Relaxed structures from a DFT study of a Ga vacancy near the interface of pseudomorphic Al0.25Ga0.75N on GaN(0001)

They can include metastable forms and reference structures, such as a clean host or a free molecule. Learned potentials proposed many of the starting structures, and made any amorphous part.

A periodic cell (Al40Ga279N320, charge -1, net moment 2 μB), relaxed in HSE06:
639
Lattice="12.7344 11.0283 0 -12.7344 11.0283 0 0 0 25.7721" pbc="T T T"
N -0.001 1.84 0.707
N -4.779 4.594 0.711
N -1.592 4.595 0.71
N 1.589 4.595 0.709
N 4.776 4.595 0.71
N -6.368 7.351 0.665
N -3.185 7.355 0.712
N -0.002 7.353 0.667
N 3.183 7.355 0.712
N 6.366 7.352 0.667
N -11.142 10.108 0.705
N -7.962 10.108 0.707
N -4.774 10.108 0.71
N -1.595 10.108 0.713
N 1.592 10.109 0.713
N 4.772 10.108 0.713
N 7.959 10.108 0.71
N 11.139 10.108 0.706
N -9.552 12.866 0.662
N -6.368 12.869 0.709
N -3.184 12.866 0.667
N -0.001 12.868 0.712
N 3.182 12.866 0.668
N 6.365 12.869 0.711
N 9.549 12.866 0.665
N -4.778 15.622 0.711
N -1.591 15.622 0.711
N 1.589 15.621 0.71
N 4.776 15.622 0.711
N -3.185 18.382 0.709
N -0.002 18.379 0.663
N 3.183 18.381 0.707
Ga -3.185 3.67 1.333
Ga -0.002 3.676 1.344
Ga 3.183 3.67 1.331
Ga -4.782 6.436 1.335
Ga -1.589 6.436 1.335
Ga 1.586 6.436 1.334
Ga 4.779 6.436 1.335
Ga -9.552 9.19 1.342
Ga -6.368 9.184 1.332
Ga -3.185 9.19 1.349
Ga -0.001 9.185 1.337
Ga 3.182 9.191 1.35
Ga 6.366 9.185 1.336
Ga 9.549 9.19 1.345
Ga -11.139 11.949 1.329
Ga -7.965 11.95 1.331
Ga -4.772 11.95 1.334
Ga 7.962 11.95 1.334
Ga 11.136 11.95 1.33
Ga -1.598 11.95 1.337
Ga 1.595 11.951 1.337
Ga 4.769 11.95 1.336
Ga -6.368 14.704 1.346
Ga -3.185 14.699 1.336
Ga -0.001 14.705 1.349
Ga 3.182 14.699 1.336
Ga 6.366 14.704 1.349
Ga -4.781 17.464 1.335
Ga -1.588 17.464 1.333
Ga 1.586 17.464 1.332
Ga 4.779 17.464 1.333
Ga -0.001 20.212 1.329
N -3.186 3.674 3.289
N -0.002 3.676 3.296
N 3.183 3.674 3.288
N -4.778 6.433 3.292
N -1.591 6.435 3.292
N 1.588 6.436 3.29
N 4.776 6.434 3.292
N -9.552 9.188 3.292
N -6.367 9.186 3.288
N -3.185 9.19 3.301
N -0.001 9.188 3.294
N 3.182 9.19 3.302
N 6.365 9.188 3.292
N 9.547 9.188 3.296
N -11.142 11.947 3.285
N -7.961 11.948 3.287
N -4.774 11.947 3.291
N -1.595 11.948 3.293
N 1.592 11.948 3.294
N 4.772 11.948 3.293
N 7.958 11.947 3.29
N 11.138 11.948 3.286
N -6.368 14.704 3.298
N -3.185 14.702 3.293
N -0.001 14.704 3.3
N 3.182 14.702 3.292
N 6.366 14.704 3.3
N -4.779 17.462 3.292
N -1.592 17.461 3.289
N 1.589 17.461 3.287
N 4.777 17.461 3.289
N -0.002 20.214 3.284
Ga -0.002 1.835 3.924
Ga -4.776 4.595 3.931
Ga -1.595 4.595 3.927
Ga 1.591 4.596 3.924
Ga 4.774 4.595 3.928
Ga -6.369 7.351 3.933
Ga -3.185 7.351 3.931
Ga -0.002 7.352 3.934
Ga 3.182 7.351 3.931
Ga 6.366 7.352 3.934
Ga -11.145 10.107 3.923
Ga -7.959 10.107 3.924
Ga -4.779 10.109 3.93
Ga -1.593 10.11 3.932
Ga 1.589 10.11 3.932
Ga 4.775 10.11 3.932
Ga 7.957 10.109 3.93
Ga 11.142 10.107 3.923
Ga -9.552 12.865 3.927
Ga -6.368 12.865 3.927
Ga -3.186 12.866 3.935
Ga -0.002 12.866 3.932
Ga 3.182 12.867 3.935
Ga 6.366 12.865 3.931
Ga 9.549 12.866 3.93
Ga -4.776 15.623 3.931
Ga -1.594 15.624 3.932
Ga 1.591 15.625 3.932
Ga 4.773 15.624 3.931
Ga -3.185 18.378 3.93
Ga -0.001 18.379 3.93
Ga 3.182 18.378 3.927
N -0.003 1.836 5.878
N -4.776 4.594 5.886
N -1.596 4.596 5.882
N 1.591 4.598 5.877
N 4.775 4.595 5.883
N -6.368 7.35 5.886
N -3.185 7.351 5.887
N -0.002 7.352 5.888
N 3.182 7.352 5.887
N 6.365 7.351 5.889
N -11.145 10.105 5.872
N -7.957 10.106 5.873
N -4.777 10.108 5.886
N -1.593 10.109 5.888
N 1.59 10.109 5.888
N 4.774 10.109 5.887
N 7.957 10.108 5.885
N 11.138 10.106 5.873
N -9.552 12.865 5.88
N -6.367 12.866 5.881
N -3.185 12.865 5.889
N -0.002 12.866 5.888
N 3.182 12.866 5.889
N 6.365 12.865 5.887
N 9.546 12.866 5.882
N -4.778 15.622 5.887
N -1.594 15.622 5.886
N 1.59 15.624 5.886
N 4.774 15.623 5.886
N -3.186 18.378 5.885
N -0.002 18.377 5.88
N 3.182 18.377 5.878
Ga -3.184 3.674 6.525
Ga -0.001 3.677 6.513
Ga 3.181 3.677 6.514
Ga -4.778 6.432 6.525
Ga -1.594 6.432 6.525
Ga 1.591 6.432 6.524
Ga 4.774 6.431 6.525
Ga -9.552 9.188 6.521
Ga -6.371 9.189 6.525
Ga -3.186 9.19 6.525
Ga -0.002 9.19 6.525
Ga 3.182 9.19 6.525
Ga 6.366 9.19 6.525
Ga 9.551 9.188 6.524
Ga -11.145 11.938 6.512
Ga -7.957 11.941 6.513
Ga -4.778 11.946 6.525
Ga -1.593 11.947 6.526
Ga 1.59 11.948 6.526
Ga 4.774 11.947 6.526
Ga 7.957 11.946 6.525
Ga 11.137 11.94 6.511
Ga -6.37 14.702 6.526
Ga -3.185 14.704 6.526
Ga -0.001 14.706 6.526
Ga 3.182 14.706 6.526
Ga 6.366 14.704 6.526
Ga -4.776 17.46 6.525
Ga -1.591 17.462 6.527
Ga 1.591 17.464 6.528
Ga 4.771 17.462 6.527
Ga -0.003 20.217 6.52
N -3.182 3.673 8.48
N 0.001 3.679 8.465
N 3.179 3.678 8.464
N -4.775 6.43 8.479
N -1.593 6.431 8.479
N 1.59 6.432 8.48
N 4.772 6.431 8.48
N -9.543 9.188 8.458
N -6.366 9.187 8.477
N -3.184 9.189 8.482
N -0.001 9.19 8.48
N 3.182 9.19 8.482
N 6.364 9.189 8.48
N 9.545 9.187 8.479
N -11.145 11.937 8.464
N -7.957 11.94 8.462
N -4.779 11.945 8.48
N -1.593 11.947 8.48
N 1.59 11.947 8.48
N 4.774 11.947 8.48
N 7.958 11.945 8.479
N 11.136 11.939 8.46
N -6.373 14.7 8.483
N -3.187 14.703 8.48
N -0.002 14.705 8.482
N 3.182 14.705 8.48
N 6.367 14.703 8.482
N -4.779 17.458 8.479
N -1.595 17.459 8.478
N 1.59 17.465 8.479
N 4.774 17.459 8.478
N -0.012 20.216 8.455
Ga 0.008 1.822 9.068
Ga -4.773 4.593 9.119
Ga -1.59 4.591 9.118
Ga 1.591 4.591 9.114
Ga 4.767 4.591 9.12
Ga -6.371 7.35 9.116
Ga -3.185 7.349 9.118
Ga -0.002 7.351 9.116
Ga 3.182 7.35 9.118
Ga 6.365 7.35 9.116
Ga -7.967 10.104 9.118
Ga -4.781 10.107 9.12
Ga -1.593 10.11 9.119
Ga 1.589 10.111 9.118
Ga 4.776 10.11 9.118
Ga 7.959 10.107 9.119
Ga 11.148 10.103 9.116
Ga -9.565 12.851 9.069
Ga -6.376 12.858 9.121
Ga -3.188 12.865 9.116
Ga -0.002 12.867 9.119
Ga 3.182 12.869 9.116
Ga 6.368 12.864 9.118
Ga 9.555 12.859 9.117
Ga -4.78 15.62 9.12
Ga -1.596 15.626 9.12
Ga 1.591 15.631 9.12
Ga 4.773 15.626 9.12
Ga -3.184 18.376 9.118
Ga -0.001 18.391 9.126
Ga 3.181 18.39 9.129
Ga -11.146 10.093 9.162
N -0.219 1.963 10.982
N -11.148 9.997 11.019
N -9.342 12.991 10.983
N -4.77 4.593 11.075
N -1.598 4.607 11.076
N 1.593 4.607 11.074
N 4.772 4.606 11.078
N -6.363 7.345 11.069
N -3.185 7.351 11.074
N -0.002 7.356 11.07
N 3.182 7.353 11.075
N 6.365 7.354 11.069
N -7.953 10.099 11.071
N -4.78 10.107 11.076
N -1.591 10.111 11.075
N 1.588 10.112 11.075
N 4.776 10.111 11.075
N 7.955 10.107 11.075
N 11.136 10.098 11.069
N -6.364 12.858 11.078
N -3.185 12.862 11.069
N -0.001 12.863 11.075
N 3.182 12.866 11.069
N 6.365 12.86 11.074
N 9.542 12.861 11.07
N -4.78 15.62 11.076
N -1.603 15.615 11.075
N 1.593 15.623 11.075
N 4.778 15.616 11.075
N -3.192 18.37 11.074
N -0.021 18.361 11.072
N 3.2 18.359 11.078
Ga -3.18 3.668 11.715
Ga 0.01 3.715 11.737
Ga -4.778 6.431 11.714
Ga -1.594 6.442 11.717
Ga 1.588 6.445 11.718
Ga 4.778 6.441 11.717
Ga -9.596 9.218 11.692
Ga -6.375 9.18 11.714
Ga -3.188 9.191 11.703
Ga -0.002 9.191 11.714
Ga 3.183 9.193 11.703
Ga 6.368 9.188 11.714
Ga 9.554 9.181 11.702
Ga -7.948 11.906 11.744
Ga -4.773 11.943 11.716
Ga -1.595 11.949 11.713
Ga 4.771 11.949 11.713
Ga 7.956 11.943 11.715
Ga 11.119 11.905 11.741
Ga 1.592 11.951 11.713
Ga -6.374 14.698 11.705
Ga -3.189 14.698 11.714
Ga -0.002 14.708 11.7
Ga 3.182 14.706 11.712
Ga 6.369 14.701 11.702
Ga -4.781 17.459 11.714
Ga -1.592 17.458 11.714
Ga 1.588 17.477 11.704
Ga 4.775 17.459 11.715
Ga 0.04 20.242 11.703
Ga 3.169 3.71 11.752
N -9.549 9.189 13.649
N -0.001 14.704 13.65
N -3.185 3.642 13.676
N -0.004 3.69 13.663
N 3.186 3.656 13.69
N -4.805 6.45 13.675
N -1.564 6.455 13.677
N 1.56 6.454 13.678
N 4.806 6.456 13.677
N -6.368 9.155 13.676
N -3.185 9.192 13.651
N -0.001 9.157 13.675
N 3.182 9.192 13.651
N 6.366 9.157 13.675
N 9.549 9.189 13.652
N -7.985 11.965 13.686
N -4.745 11.965 13.676
N -1.622 11.965 13.674
N 1.621 11.965 13.674
N 4.743 11.965 13.674
N 7.986 11.965 13.676
N 11.105 11.963 13.682
N -6.369 14.705 13.653
N -3.186 14.668 13.675
N 3.183 14.669 13.674
N 6.367 14.703 13.651
N -4.808 17.478 13.675
N -1.566 17.475 13.677
N 1.56 17.478 13.671
N 4.807 17.476 13.677
N -0.004 20.181 13.673
N -11.108 11.992 13.831
Ga -11.143 10.164 14.239
Ga 0.035 1.822 14.275
Ga -4.777 4.594 14.291
Ga -1.592 4.595 14.297
Ga 1.588 4.593 14.307
Ga 4.778 4.597 14.299
Al -6.371 7.352 14.276
Ga -3.187 7.356 14.292
Al -0.002 7.354 14.279
Ga 3.183 7.356 14.293
Al 6.368 7.355 14.278
Ga -7.976 10.105 14.292
Ga -4.78 10.108 14.291
Ga -1.596 10.11 14.291
Ga 1.592 10.11 14.291
Ga 4.774 10.11 14.291
Ga 7.964 10.108 14.29
Ga 11.154 10.105 14.29
Al -9.58 12.855 14.281
Ga -6.372 12.867 14.295
Al -3.185 12.866 14.277
Ga -0.001 12.871 14.29
Al 3.182 12.869 14.276
Ga 6.367 12.868 14.291
Al 9.554 12.865 14.28
Ga -4.779 15.622 14.291
Ga -1.592 15.624 14.29
Ga 1.589 15.629 14.285
Ga 4.776 15.625 14.289
Ga -3.182 18.383 14.29
Al 0.001 18.391 14.268
Ga 3.179 18.394 14.282
N -4.808 4.579 16.249
N -6.367 7.352 16.173
N -3.185 7.39 16.249
N -0.001 7.355 16.175
N 6.368 7.356 16.174
N -4.745 10.093 16.249
N -1.623 10.093 16.248
N 1.621 10.093 16.248
N 4.744 10.093 16.248
N 7.988 10.093 16.249
N -9.521 12.887 16.199
N -3.182 12.867 16.173
N 0 12.902 16.247
N 3.182 12.867 16.172
N 6.364 12.902 16.249
N 9.544 12.869 16.175
N -4.805 15.608 16.249
N -1.563 15.604 16.248
N 1.561 15.605 16.246
N 4.805 15.604 16.248
N -3.185 18.416 16.249
N -0.003 18.377 16.17
N 3.185 18.412 16.246
N -0.024 1.889 16.267
N -1.567 4.586 16.253
N 1.561 4.583 16.26
N 4.811 4.588 16.255
N 3.183 7.391 16.25
N -11.113 10.076 16.253
N -7.988 10.093 16.253
N 11.109 10.092 16.251
N -6.359 12.904 16.253
Ga -4.785 6.438 16.849
Al -9.559 9.193 16.839
Ga -6.371 9.184 16.848
Al -3.186 9.192 16.846
Al 3.183 9.192 16.847
Ga 6.368 9.185 16.85
Al 9.553 9.193 16.844
Ga -11.135 11.953 16.792
Ga -1.599 11.953 16.85
Ga 1.598 11.953 16.849
Ga 4.767 11.953 16.849
Ga 7.965 11.953 16.85
Ga 11.137 11.955 16.849
Al -6.366 14.706 16.848
Ga -3.184 14.697 16.849
Al 0 14.706 16.844
Ga 3.182 14.698 16.847
Al 6.366 14.705 16.845
Ga -4.782 17.468 16.849
Ga -1.583 17.468 16.846
Ga 1.584 17.47 16.843
Ga 4.779 17.467 16.846
Ga 0.008 20.215 16.84
Ga -3.185 3.668 16.851
Al -0.005 3.675 16.852
Ga 3.189 3.671 16.859
Ga -1.587 6.441 16.852
Ga 1.584 6.439 16.854
Ga 4.784 6.442 16.852
Ga -0.001 9.184 16.851
Ga -7.963 11.955 16.855
Ga -4.767 11.952 16.85
N -0.002 3.685 18.747
N -9.548 9.189 18.739
N -3.184 9.192 18.74
N 3.183 9.193 18.74
N 9.548 9.19 18.739
N -6.367 14.706 18.742
N -0.001 14.705 18.738
N 6.366 14.705 18.739
N -3.185 3.64 18.81
N 3.184 3.647 18.818
N -4.808 6.452 18.809
N -1.561 6.456 18.811
N 1.559 6.458 18.812
N 4.808 6.456 18.811
N -6.365 9.152 18.809
N -0.001 9.155 18.809
N 6.366 9.155 18.809
N -11.11 11.969 18.79
N -7.986 11.966 18.816
N -4.741 11.967 18.81
N -1.624 11.967 18.808
N 1.623 11.967 18.808
N 4.741 11.967 18.808
N 7.989 11.967 18.809
N 11.105 11.966 18.812
N -3.184 14.667 18.808
N 3.183 14.667 18.807
N -4.809 17.481 18.809
N -1.561 17.48 18.807
N 1.558 17.48 18.805
N 4.808 17.479 18.807
N -0.004 20.18 18.808
Ga 0.005 1.843 19.395
Ga -4.783 4.592 19.41
Ga -1.586 4.593 19.412
Ga 1.584 4.595 19.413
Ga 4.782 4.594 19.413
Al -6.368 7.353 19.408
Ga -3.185 7.362 19.411
Al -0.001 7.355 19.411
Ga 3.183 7.362 19.412
Al 6.367 7.354 19.41
Ga -11.137 10.113 19.392
Ga -7.967 10.105 19.408
Ga -4.77 10.106 19.41
Ga -1.6 10.107 19.411
Ga 1.598 10.107 19.411
Ga 4.768 10.107 19.411
Ga 7.966 10.107 19.41
Ga 11.137 10.106 19.406
Al -9.555 12.865 19.398
Ga -6.367 12.875 19.412
Al -3.184 12.867 19.41
Ga 0 12.876 19.41
Al 3.183 12.868 19.409
Ga 6.366 12.875 19.41
Al 9.551 12.866 19.409
Ga -4.782 15.621 19.41
Ga -1.586 15.621 19.408
Ga 1.584 15.622 19.407
Ga 4.781 15.621 19.408
Ga -3.183 18.389 19.408
Al 0 18.383 19.405
Ga 3.182 18.39 19.406
N -6.368 7.352 21.299
N -0.001 7.354 21.302
N 6.367 7.354 21.301
N -9.552 12.868 21.295
N -3.183 12.867 21.301
N 3.182 12.867 21.3
N 9.548 12.868 21.301
N -0.001 18.38 21.298
N -0.001 1.877 21.363
N -4.81 4.578 21.37
N -1.562 4.579 21.372
N 1.559 4.58 21.373
N 4.809 4.579 21.373
N -3.185 7.391 21.37
N 3.183 7.392 21.372
N -11.111 10.092 21.361
N -7.991 10.09 21.369
N -4.743 10.091 21.37
N -1.625 10.092 21.37
N 1.623 10.092 21.37
N 4.742 10.092 21.37
N 7.99 10.092 21.37
N 11.108 10.091 21.368
N -6.366 12.905 21.372
N -0.001 12.904 21.37
N 6.365 12.904 21.37
N -4.807 15.606 21.37
N -1.56 15.605 21.369
N 1.559 15.604 21.368
N 4.806 15.605 21.369
N -3.185 18.418 21.369
N 3.183 18.417 21.367
Ga -3.185 3.668 21.971
Al -0.001 3.675 21.968
Ga 3.183 3.667 21.967
Ga -4.784 6.438 21.971
Ga -1.586 6.439 21.972
Ga 1.583 6.439 21.972
Ga 4.782 6.439 21.972
Al -9.553 9.192 21.966
Ga -6.369 9.182 21.97
Al -3.185 9.191 21.973
Ga -0.001 9.183 21.973
Al 3.183 9.192 21.974
Ga 6.367 9.183 21.971
Al 9.551 9.191 21.971
Ga -11.137 11.952 21.962
Ga -7.969 11.953 21.966
Ga -4.769 11.952 21.971
Ga -1.6 11.953 21.972
Ga 1.598 11.953 21.972
Ga 4.767 11.953 21.972
Ga 7.966 11.952 21.971
Ga 11.136 11.953 21.965
Al -6.367 14.706 21.973
Ga -3.184 14.697 21.971
Al -0.001 14.705 21.971
Ga 3.182 14.697 21.97
Al 6.366 14.705 21.972
Ga -4.783 17.467 21.971
Ga -1.585 17.467 21.969
Ga 1.583 17.466 21.968
Ga 4.781 17.467 21.969
Ga 0.001 20.212 21.963
N -3.185 3.637 23.929
N 3.183 3.637 23.927
N -0.002 3.677 23.864
N -4.81 6.453 23.928
N -1.559 6.454 23.93
N 1.556 6.455 23.93
N 4.809 6.454 23.93
N -9.552 9.19 23.862
N -6.367 9.151 23.928
N -3.184 9.191 23.867
N -0.001 9.152 23.93
N 3.182 9.192 23.868
N 6.365 9.151 23.929
N 9.549 9.19 23.865
N -11.109 11.968 23.923
N -7.994 11.968 23.926
N -4.741 11.967 23.929
N -1.627 11.968 23.93
N 1.625 11.968 23.93
N 4.74 11.968 23.929
N 7.991 11.967 23.928
N 11.107 11.968 23.925
N -6.367 14.705 23.867
N -3.184 14.665 23.929
N -0.001 14.704 23.866
N 3.182 14.665 23.928
N 6.366 14.705 23.866
N -4.811 17.482 23.929
N -1.559 17.481 23.927
N 1.556 17.481 23.926
N 4.809 17.481 23.927
N -0.001 20.179 23.924
Ga -0.001 1.843 24.525
Ga -4.781 4.593 24.53
Ga -1.588 4.593 24.528
Ga 1.586 4.593 24.527
Ga 4.778 4.593 24.529
Al -6.368 7.352 24.538
Ga -3.185 7.358 24.53
Al -0.001 7.353 24.54
Ga 3.183 7.358 24.531
Al 6.366 7.353 24.54
Ga -11.14 10.107 24.523
Ga -7.965 10.107 24.525
Ga -4.772 10.107 24.529
Ga -1.597 10.108 24.531
Ga 1.595 10.108 24.532
Ga 4.77 10.107 24.531
Ga 7.962 10.107 24.529
Ga 11.138 10.107 24.525
Al -9.552 12.866 24.535
Ga -6.369 12.871 24.528
Al -3.185 12.867 24.54
Ga -0.001 12.872 24.531
Al 3.182 12.867 24.54
Ga 6.366 12.872 24.53
Al 9.55 12.866 24.537
Ga -4.78 15.621 24.53
Ga -1.588 15.621 24.529
Ga 1.586 15.621 24.529
Ga 4.778 15.621 24.529
Ga -3.184 18.386 24.529
Al -0.001 18.381 24.535
Ga 3.182 18.386 24.526
